DD-PBE0 on HSE06 geometries gives the (Al(Si) + V(Si)) complex in Si (charge 0, spin 1/2, about C2h symmetry, nucleus: Si with 4 Si at 2.35 to 2.36 Å, 3.96 Å from the atom with the most spin, mean of 4 alike) (remark: sensitive to the k-mesh; the isotropic part lacks core polarization) an isotropic ²⁹Si hyperfine coupling a of -6.95 MHz and an axial ²⁹Si hyperfine coupling b (A∥ = a + 2b) of -2.96 MHz.